Simulation summary

When C10H9ClN2O4 (P21) is calculated with r2SCAN+rVV10, the volume is 10 Å³ per atom. We ran r2SCAN+U on Cu5F12Mn (C2/m) and found that its Vzz at the Mn nucleus is -4.01 ×10²¹ V/m², its EFG asymmetry (Mn) is 0.99, its magnitude of e²qQ/h at the Mn site is 32.0 MHz and its highest NQR transition frequency for Mn is 8.48 MHz. When Co3Fe2Si (Cmmm) is calculated with r2SCAN, the volume is 11 Å³ per atom. As measured, NiNb2O6 (columbite-type orthorhombic, Pbcn) has a band gap of 2.2 eV. When NiNb2O6 (C2/m) is calculated with HSE06, the calculated electronic band gap is 3.0 eV.